Simulation summary

formula	symmetry	case	method	remark	result
Ta(NMe2)5 adsorbed on bare Ge(100), with buckled dimers (p(2×2))	-	coverage 0.78 per nm², reacted: split into TaC8H24N4 (on Ge) and C2H6N (on Ge), 1 Ta-N bond opened	rev-vdW-DF2//r2SCAN+rVV10	the same calculation in r2SCAN+rVV10 missed its lab check; other products may be lower	reaction energy for chemisorption from the gas, with reaction at the surface (negative = exothermic) -1.63 eV
polar Pca2₁ ZrO₂ containing Sr on 3.12% of cation sites together with compensating O-site vacancies on 1.56% of O sites	-	clamped to the polar phase's (111) plane at 0% biaxial strain, in its own lowest orientation, one quasi-random Zr31SrO63 cell	r2SCAN+rVV10	-	mean Bader charge on Sr atoms 1.59 e; mean Bader charge on Zr atoms 2.69 e; mean Bader charge on O atoms -1.35 e
adsorbed Si(CH₃)₃(OH) on Ru(0001)	-	-	r2SCAN+rVV10//rev-vdW-DF2	the same calculation in rev-vdW-DF2 missed its lab check	ΔE_ads (negative for stable adsorption) -1.10 eV; reaction energy of formation from gaseous CH₄, SiH₄, H₂O and H₂ -1.27 eV
amorphous SiO₂ with 4.1 OH/nm²	-	HfCl4 adsorbed on a full inhibitor layer of bis(dimethylamino)dimethylsilane (bound by SiMe2(NMe2)2 + H* → SiC4H12N* + C2H7N; 2.1 per nm²), 1.45 nm² cell	transition-state theory on optB88-vdW//r2SCAN+rVV10	not checked against measurements; one patch of a glass that a learned potential made; the slab has a lower form; with estimated vibrations	Arrhenius E_a for molecular desorption at 250 °C 1.00 eV; base-10 logarithm of the rate constant for desorption of the intact molecule in s⁻¹ at 150 °C 6.0; base-10 logarithm of the rate constant for desorption of the intact molecule in s⁻¹ at 250 °C 8.3; base-10 logarithm of the rate constant for desorption of the intact molecule in s⁻¹ at 350 °C 9.9
AlHF₂* → AlHF* + F* on Mo(110)	-	-	rev-vdW-DF2	this method puts whole depositions too far uphill; a bond is so stretched that an adsorbate may be little more than its pieces	ΔE of reaction with adsorbates at infinite separation 0.49 eV
amorphous mixed oxide of indium, gallium and zinc in the atomic proportions 3:1:1	-	O atom (bonded to 1 In and 2 Ga at 1.82 to 2.13 Å), defect-free, quenched sample 1	DFT (r2SCAN)	such values missed their lab check; a learned potential made the glass	¹⁷O QCC (C_Q) 3.74 MHz; electric field gradient asymmetry parameter 0.54
single O atom inserted into amorphous WSi₂	-	in one cell, at the highest saddle of the easiest endless path, with nearby atoms Si 1.71, Si 1.77, Si 1.96, W 2.58 Å away, without zero-point energy	RPBE on rescaled r2SCAN geometries	not checked against measurements; the glass itself settled at a site, which makes this unsure; for H in metallic glasses such barriers are mostly above the measured ones; a learned potential made the glass	E_a,diff 1.87 eV
β-Si3N4(0001) with 6.0 OH and 6.0 NH per nm², carrying the product of O-H* + MoOF4 → O-MoOF3* + HF	-	reaction MoOF3* + H2 → MoHOF2* + HF, 1.50 nm² cell, gas at 10 Pa	transition-state theory on HSE06-D3(BJ)//r2SCAN+rVV10	not checked against measurements; the precursor's own reaction is doubtful; the slab has a lower form	lg(r_net / s⁻¹) per site, competing pathways excluded, T = 150 °C -15.9; lg(r_net / s⁻¹) per site, competing pathways excluded, T = 250 °C -12.4; lg(r_net / s⁻¹) per site, competing pathways excluded, T = 350 °C -10.0; lg(r_net / s⁻¹) per site, competing pathways excluded, T = 450 °C -8.3
RuO₂ + O channel of gas-phase RuO₃ dissociation	-	-	B2GP-PLYP-D3(BJ)//ωB97X-D3(BJ)	not checked against measurements	BDE(0 K) 4.80 eV
non-crystalline Al₂O₃	-	one Ar atom, at one cell's lowest site, centred 2.48 Å from the nearest atom of the undisturbed glass, closest contact Ar to O 2.66 Å	r2SCAN+rVV10	not checked against measurements; a learned potential made the glass; bonds of the glass change; counted from a lower form of the glass	solution energy E_sol (gas-phase reference, negative = bound) 1.35 eV; ΔZPE of dissolution 0.04 eV
cyclo[C(CHC)CHCHCHCH]_ad → CHCHCHCHCCHC_ad on the (111) surface of Ni	-	-	optB88-vdW//rev-vdW-DF2	not checked against measurements	ΔE of reaction with adsorbates at infinite separation 0.67 eV
bare (101)-oriented anatase TiO₂ substrate	-	ordered monolayer of the sulfonic acid C6H6O3S (R-SO3H → RSO3* + H*, R = phenyl, H* on a surface anion), 5.17 molecules per nm², 2 per cell	r2SCAN+rVV10 on rev-vdW-DF2 geometries	not checked against measurements	ΔE_rxn per molecule (vs uncoated surface + gas, negative if favourable) -1.68 eV
gaseous AlF3	-	10 Pa in 100 Pa of N2	unimolecular rate theory on CCSD(T)//PBE0-D3(BJ)	the same calculation in ωB97M-V missed its lab check on main-group rates	decadic logarithm of the maximum total rate coefficient for single-step unimolecular decomposition in s⁻¹ at 100 °C -75.7; decadic logarithm of the maximum total rate coefficient for single-step unimolecular decomposition in s⁻¹ at 200 °C -56.9; decadic logarithm of the maximum total rate coefficient for single-step unimolecular decomposition in s⁻¹ at 300 °C -44.7; decadic logarithm of the maximum total rate coefficient for single-step unimolecular decomposition in s⁻¹ at 400 °C -36.2
zincblende BN	-	point defect O_N, net spin 0 μB at charge +1 and 1 μB at charge 0	hybrid DFT (HSE06)	one charge is never the lowest (negative U); such energies were too low in their lab check	vertical optical ionization energy, electron to the conduction band, initial charge state 0 1.38 eV; photon energy of vertical emission on hole capture at charge 0, if radiative 4.41 eV
rock salt GaN with compensating vacancies on 2.08% of the cation sites and compensating vacancies on 2.08% of the N sites	-	stress-free, Ga47N47 cell	DFT (r2SCAN)	the same calculation in r2SCAN+rVV10 missed its lab check	energy relative to the wurtzite phase 833.2 meV per formula unit
CoSi₂	Fm3̄m, No. 225	fluorite-type structure, in tension along [100], other stresses relaxed	DFT (r2SCAN)	run without spin, though a magnetic state lies lower at the highest stress; past the first instability in r2SCAN	transverse strain perpendicular to the loading direction and to [010] at 45% tensile strain -9.2 %; transverse strain perpendicular to the loading direction and to [010] at 47.5% tensile strain -9.4 %; transverse strain perpendicular to the loading direction and to [010] at 50% tensile strain -9.6 %; transverse strain perpendicular to the loading direction and to [010] at 52.5% tensile strain -9.7 %; transverse strain perpendicular to the loading direction and to [010] at 55% tensile strain -9.9 %; transverse strain perpendicular to the loading direction and to [010] at 57.5% tensile strain -10.0 %
transition state of the gas-phase abstraction Ru(PhEt)(chd) + H → Ru(cyclo[C(CHCH3)CHCHCHCHCH])(chd) + H2	-	doublet path; PhEt: ethylbenzene, chd: 1,3-cyclohexadiene	ωB97X-D3(BJ)	-	imag. freq. (abs. value) 1394 cm^-1; Hirshfeld group charge Q of the atoms originating from the first reactant 0.02 e; total spin population on the atoms of the first reactant 0.55
Si(CH₃)₃-OSiH₃ + H2O reaction (aqueous, NH₃-assisted, Si-O cleavage, low-k OSG cluster model)	-	3 further explicit waters, etchant at 1 mol/L, an alternative to the lowest path found, associative path	LC-ωPBE-D3(BJ)/SMD//B3LYP-D4	this method missed its lab check	Gibbs free energy barrier at 25 °C (largest rise from the reactants or any preceding minimum) 96.3 kJ mol⁻¹
a Si dangling bond (backed by one Ge, one O and one Si) with As in place of the Si near the interface of HfO2/SiO2 on Si0.75Ge0.25(001) strained to Si	-	0.6 Å into the Si0.75Ge0.25 from interface 1, the upper (001) face of Si0.75Ge0.25 against SiO2	hybrid DFT (HSE06)	one site in one model; shallow levels aren't counted	charge state stable throughout the band gap of Si₀.₇₅Ge₀.₂₅ 0.00 e
rutile SnO₂	P4₂/mnm, No. 136	N_O–N_O pair, in its lowest form at each charge	DFT (r2SCAN)	not checked against measurements	(0/-1) level relative to the valence band maximum 1.53 eV; dε(0/-1)/dP, referenced to the VBM -1 meV/GPa; pressure coefficient of E_C − ε(0/-1) 55 meV/GPa
the gas-phase ion-pair formation e⁻ + Sn(OH)(dmamp) → Sn(OH)⁻ + dmamp⁺ (rearranged) + e⁻	-	dmamp: 1-dimethylamino-2-methyl-2-propoxo	B2GP-PLYP-D3(BJ)//ωB97X-D3(BJ)	not checked against measurements	0 K thermochemical threshold energy 8.15 eV
diamond cubic Si	Fd-3m	Au on Si's site next to interstitial F, charge 0, spin 1, about Cs symmetry, nucleus: Si with 4 Si at 2.36 Å, 3.71 Å from the atom with the most spin, mean of 4 alike	hybrid DFT (HSE06)	the ground state is unsure; the isotropic part lacks core polarization	²⁹Si HFC A_xx (principal value of smallest magnitude) -7.25 MHz; ²⁹Si hyperfine parameter A_2 (principal values ordered by magnitude) -7.54 MHz; largest-magnitude principal component of A(²⁹Si) -11.7 MHz
InGaZnO₄ in a low-density amorphous state at 4.75 g/cm³	-	O atom (bonded to 1 Ga and 2 Zn; 2.71 Å from the defect) at interstitial H (charge -1; as H on metal; nearest metals In at 1.8 Å, Ga at 2.7 Å, Zn at 2.8 Å, Ga at 3.1 Å and In at 3.3 Å)	HSE06 on r2SCAN geometries	such values missed their lab check; a learned potential made the glass; usually not the lowest form at this charge; the sign means little, as η is near 1	¹⁷O QCC (C_Q) 5.07 MHz
monoclinic HfO₂	P2₁/c, No. 14	point defect P_O, on the O site with 3 Hf neighbours at a mean 2.08 Å, net spin 0 μB at charge +3 and 1 μB at charge +2, in a metastable form at charge +3	hybrid DFT (HSE06)	it has rearranged away from the named sites; one charge is never the lowest (negative U); one vibration describes it poorly; such values missed their lab check	HR factor, q = +3, starting at the q = +2 geometry 36; effective phonon energy at charge +3, +3/+2 configuration coordinate 57 meV; HR factor, q = +2, starting at the q = +3 geometry 48; effective phonon energy at charge +2, +3/+2 configuration coordinate 26 meV; emission linewidth at 0 K for electron capture by the +3 charge state 0.41 eV